DFT results

formula, space group, theory, remark, E_form [eV atom⁻¹]
triclinic Cs2RbKCd4Sb2As2, "P1, No. 1", DFT (LDA), doubtful: it includes the strain energy of another functional's geometry, -0.40